Computed values

When MgLa6Al (P4/mmm) is calculated with GGA-PBEsol, the density of states within about 0.4 eV of the Fermi level is 1.271 states/eV per atom.

We ran PBE+D3(BJ) on In4TeSeS2 (Cm) and found that its mean spacing of the layers is 8.412 Å.